According to DFT-PBEsol, Zn replacing In in rhombohedral Ba3InO (No. 166) (1 in every 7 substituted) (remark: doubtful: the average over energy may be far from the value at the Fermi level itself, and can even change the other way) has a density of states N(E) averaged over approximately EF ± 0.4 eV of 0.783 states/eV per atom.

According to vdW-DF-C09, tetragonal Ti5MoSi4 (No. 83) has a density of states N(E) averaged over approximately EF ± 0.4 eV of 0.565 states/eV per atom.

At the hybrid DFT (HSE06) level, Zr replacing Ti (site 3 of 4) in monoclinic Ti4Nb3VN8 (No. 8) (1 in every 12 substituted) shows a density of states N(E) averaged over approximately EF ± 0.4 eV of 0.269 states/eV per atom.

At the DFT-PBEsol level, BaIr (P63/mmc) shows a density of states N(E) averaged over approximately EF ± 0.4 eV of 1.198 states/eV per atom.